Computed values

BaSrTi$_2$O$_6$ (BST50) [Fm$\bar{3}$m, no. 225], ε$_{biax}$ = +1% in the (111) plane; rigid-ion Morse (force field); ΔE vs. the undeformed cell: 2.862 meV atom⁻¹; ⟨σ$_∥$⟩ (tension positive): 3.616 GPa